Simulation summary

Calculations on Br migration by the interstitial mechanism in TaN [P-62m] (at rest Br takes a site of N and pushes that atom out, at the highest saddle for diffusion along [001], Br next to 5 Ta and 6 N, host N displaced off the lattice sites) with r²SCAN yield a smallest ħω of the three localized Br modes in a rigid host lattice of 33 meV, an energy quantum of the second-highest of the three localised bromine vibrations with the host held fixed of 36 meV and an energy of the highest of the three local vibrational modes of Br in a frozen host lattice of 40 meV.